rhombohedral Mo3Ru3Ga2 (R3m, #160); PET-MAD-S 1.6 (machine-learned potential); lowest zone-centre optic mode frequency (negative when imaginary) 113.2 cm-1